First-principles data

We ran rev-vdW-DF2 on r²SCAN+rVV10 geometries on the reaction Si-O + CH3OH → Si-OCH3 + H-O of one molecule with one Si-O bond in amorphous SiO2 containing one OH for every six silicon atoms (simulated as Si36O75H6) (for one representative 1.61 Å Si–O bond, attacked Si coordinated by 4 O, leaving O by 2 Si, Si–O–Si angle 156°) (remark: not checked against measurements; the glass is a bond-switching model) and found that its energy of the pre-reaction complex relative to the gas-phase molecule and the bare glass is -0.38 eV. We ran r²SCAN+rVV10 on the reaction Ge-Se + HF → Ge-F + H-Se of one molecule with one Ge-Se bond in GeSe (amorphous) (one bond selected for low ETS, r = 2.55 Å, CN(attacked Ge) = 2 Se, CN(leaving Se) = 2 Ge, θ(Ge–Se–Ge) = 107°) (remark: not checked against measurements; a learned potential made the glass) and found that its energy of the pre-reaction complex relative to the gas-phase molecule and the bare glass is -0.37 eV. We ran rev-vdW-DF2 on r²SCAN+rVV10 geometries on the reaction Si-O + HBr → Si-Br + H-O of one molecule with one Si-O bond in organosilica glass (SiCOH) with Si:CH3 = 3:1 (model composition Si30C10O55H30) (one bond selected for low ETS, r = 1.62 Å, CN(attacked Si) = 4 O, CN(leaving O) = 2 Si, θ(Si–O–Si) = 122°) (remark: not checked against measurements; the glass is a bond-switching model) and found that its energy of the pre-reaction complex relative to the gas-phase molecule and the bare glass is -0.47 eV. When the reaction Si-N + H2S → Si-SH + H-N of one molecule with one Si-N bond in amorphous Si2N2O (at one 1.73 Å bond picked as typical, with the attacked Si bonded to 1 O and 3 N, and the leaving N to 3 Si at angles of 108° and 111° to the bond) is calculated with rev-vdW-DF2 on r²SCAN+rVV10 geometries (remark: not checked against measurements; a learned potential made the glass), the energy of the pre-reaction complex relative to the gas-phase molecule and the bare glass is 0.09 eV. We ran r²SCAN on r²SCAN+rVV10 geometries on the reaction Hf-O + H2 → Hf-H + H-O of one molecule with one Hf-O bond in amorphous HfAl2O5 (at one 1.93 Å bond picked for a low transition state, with the attacked Hf bonded to 7 O, and the leaving O to 2 Hf at an angle of 150° to the bond) (remark: not checked against measurements; a learned potential made the glass; the search is unsure in glasses with a metal) and found that its energy of the pre-reaction complex relative to the gas-phase molecule and the bare glass is 0.67 eV. When the reaction B-O + H2 → B-H + H-O of one molecule with one B-O bond in borosilicate glass (Si30B8O72 model, Si:B = 15:4) (at one 1.37 Å bond chosen for a low-energy saddle point, where the B under attack has 3 O neighbours and the leaving O has 1 B and 1 Si, its other bond lying at 124° to this one) is calculated with rev-vdW-DF2 on r²SCAN+rVV10 geometries (remark: not checked against measurements; the glass is a bond-switching model), the energy of the pre-reaction complex relative to the gas-phase molecule and the bare glass is -0.05 eV. We ran r²SCAN on r²SCAN+rVV10 geometries on the reaction Al-O + NH3 → Al-NH2 + H-O of one molecule with one Al-O bond in amorphous Al2SiO5 (at one 1.8 Å bond picked as typical, with the attacked Al bonded to 4 O, and the leaving O to 1 Si and 2 Al at angles of 92° and 138° to the bond) (remark: not checked against measurements; a learned potential made the glass; other bonds change too; the search is unsure in glasses with a metal) and found that its energy of the pre-reaction complex relative to the gas-phase molecule and the bare glass is 0.15 eV. We ran PBE0-D3(BJ) on r²SCAN+rVV10 geometries on the reaction Si-C + CH3OH → Si-OCH3 + H-C of one molecule with one Si-C bond in amorphous SiBCN containing 8 atomic percent hydrogen (modeled as Si28B24N54C8H10) (one bond chosen as representative, 1.81 Å long, coordination 2 N + 2 C at the attacked Si and 2 B + 2 Si at the leaving C, angles to the bond at that C 81°, 104°, 132°) (remark: not checked against measurements; the glass is a bond-switching model; this glass's gap and easiest reactions may be those of defects) and found that its energy of the pre-reaction complex relative to the gas-phase molecule and the bare glass is -0.81 eV.